First-principles data

According to DFT-r2SCAN, La₂CoNi₃Si₄ in P4̄m2 has an electrons per atom (filled shells, Ni 3d) of 8.9, a band centre from the Fermi level (filled shells, Ni 3d) of -2.25 eV, an electrons per atom (filled shells, Si 3p) of 3.0 and a band centre from the Fermi level (filled shells, Si 3p) of -3.23 eV.
According to DFT-r2SCAN, Rb₂SrPbF₆ in Fm3̄m has an electrons per atom (filled shells, Rb 4p) of 6.0, a band centre from the valence band top (filled shells, Rb 4p) of -9.92 eV, an electrons per atom (filled shells, Pb 6s) of 1.9, a band centre from the valence band top (filled shells, Pb 6s) of -4.41 eV, an electrons per atom (filled shells, Pb 6p) of 0.7 and a band centre from the valence band top (filled shells, Pb 6p) of -3.62 eV.
According to DFT-r2SCAN, Mn₃Pd₂Pt₃ in Cmmm has an electrons per atom (filled shells, Mn 3d) of 5.4, a band centre from the Fermi level (filled shells, Mn 3d) of -3.08 eV, an electrons per atom (filled shells, Pd 4d) of 9.3, a band centre from the Fermi level (filled shells, Pd 4d) of -3.02 eV, an electrons per atom (filled shells, Pt 5d) of 9.1 and a band centre from the Fermi level (filled shells, Pt 5d) of -3.15 eV.
According to r2SCAN+rVV10, C₁₄H₁₁FN₂O₃ in Cc has an electrons per atom (filled shells, N 2p) of 3.2, a band centre from the valence band top (filled shells, N 2p) of -4.26 eV, an electrons per atom (filled shells, F 2p) of 5.2 and a band centre from the valence band top (filled shells, F 2p) of -6.31 eV.
According to r2SCAN+U, Ca₃Mg₂Fe(CO₃)₆ in P1̄ has an electrons per atom (filled shells, Fe 3d) of 6.2, a band centre from the valence band top (filled shells, Fe 3d) of -3.19 eV, an electrons per atom (filled shells, C 2p) of 1.4, a band centre from the valence band top (filled shells, C 2p) of -7.58 eV, an electrons per atom (filled shells, O 2p) of 4.9 and a band centre from the valence band top (filled shells, O 2p) of -4.72 eV.
At the r2SCAN+rVV10 level, Nb₂PdTe₆ in C2/m shows an electrons per atom (filled shells, Pd 4d) of 9.3, a band centre from the Fermi level (filled shells, Pd 4d) of -3.19 eV, an electrons per atom (filled shells, Nb 4d) of 4.3, a band centre from the Fermi level (filled shells, Nb 4d) of -2.57 eV, an electrons per atom (filled shells, Te 5s) of 1.8 and a band centre from the Fermi level (filled shells, Te 5s) of -11.38 eV.
According to DFT-r2SCAN, lanthanum hafnate pyrochlore has an electrons per atom (filled shells, O 2p) of 4.9 and a band centre from the valence band top (filled shells, O 2p) of -1.77 eV.
According to DFT-r2SCAN, AuOF in R3̄ has an electrons per atom (filled shells, Au 5d) of 8.7, a band centre from the valence band top (filled shells, Au 5d) of -3.20 eV, an electrons per atom (filled shells, O 2p) of 4.8, a band centre from the valence band top (filled shells, O 2p) of -3.66 eV, an electrons per atom (filled shells, F 2p) of 5.6 and a band centre from the valence band top (filled shells, F 2p) of -2.28 eV.
At the DFT-r2SCAN level, SrZnGa₂Al in I4̄m2 shows an electrons per atom (filled shells, Zn 3d) of 10, a band centre from the Fermi level (filled shells, Zn 3d) of -7.56 eV, an electrons per atom (filled shells, Ga 4s) of 1.2, a band centre from the Fermi level (filled shells, Ga 4s) of -6.77 eV, an electrons per atom (filled shells, Ga 4p) of 2.8 and a band centre from the Fermi level (filled shells, Ga 4p) of -2.69 eV.
At the DFT-r2SCAN level, Sc2S3 in C2/c shows an electrons per atom (filled shells, Sc 3d) of 1.6, an electrons per atom (filled shells, S 3p) of 4.8 and a band centre from the valence band top (filled shells, S 3p) of -2.27 eV.
According to r2SCAN+rVV10, PdNTe in P2₁/c has an electrons per atom (filled shells, Pd 4d) of 9.2, a band centre from the Fermi level (filled shells, Pd 4d) of -3.46 eV, an electrons per atom (filled shells, N 2p) of 3.0, a band centre from the Fermi level (filled shells, N 2p) of -7.71 eV, an electrons per atom (filled shells, Te 5s) of 1.8 and a band centre from the Fermi level (filled shells, Te 5s) of -11.99 eV.
At the DFT-r2SCAN level, BaSn₂O₃ in Pnna shows an electrons per atom (filled shells, Ba 5p) of 5.9, a band centre from the valence band top (filled shells, Ba 5p) of -12.64 eV, an electrons per atom (filled shells, Sn 5s) of 1.4, a band centre from the valence band top (filled shells, Sn 5s) of -5.41 eV, an electrons per atom (filled shells, Sn 5p) of 1.4 and a band centre from the valence band top (filled shells, Sn 5p) of -3.46 eV.
At the DFT-r2SCAN level, Sc₃ZrSn₂ in Cmmm shows an electrons per atom (filled shells, Sc 3d) of 1.8, a band centre from the Fermi level (filled shells, Sc 3d) of -1.47 eV, an electrons per atom (filled shells, Zr 4d) of 3.2, a band centre from the Fermi level (filled shells, Zr 4d) of -1.28 eV, an electrons per atom (filled shells, Sn 5s) of 1.4 and a band centre from the Fermi level (filled shells, Sn 5s) of -7.73 eV.
According to r2SCAN+rVV10, Pb2EuI6 in R-3m has an electrons per atom (filled shells, Pb 6s) of 2.0, a band centre from the valence band top (filled shells, Pb 6s) of -9.05 eV, an electrons per atom (filled shells, Pb 6p) of 1.6, an electrons per atom (filled shells, Eu 5d) of 1.3, an electrons per atom (filled shells, Eu 4f) of 7.0 and a band centre from the valence band top (filled shells, Eu 4f) of -0.13 eV.
According to DFT-r2SCAN, Ga₄Al₅ in Cmmm has an electrons per atom (filled shells, Ga 4s) of 1.2, a band centre from the Fermi level (filled shells, Ga 4s) of -5.71 eV, an electrons per atom (filled shells, Ga 4p) of 2.0, a band centre from the Fermi level (filled shells, Ga 4p) of -4.21 eV, an electrons per atom (filled shells, Al 3p) of 2.0 and a band centre from the Fermi level (filled shells, Al 3p) of -4.67 eV.
At the DFT-r2SCAN level, Sc₃PdAl₃Si₂ in P6̄2m shows an electrons per atom (filled shells, Sc 3d) of 1.9, a band centre from the Fermi level (filled shells, Sc 3d) of -2.31 eV, an electrons per atom (filled shells, Pd 4d) of 9.3, a band centre from the Fermi level (filled shells, Pd 4d) of -4.54 eV, an electrons per atom (filled shells, Al 3p) of 2.4 and a band centre from the Fermi level (filled shells, Al 3p) of -3.94 eV.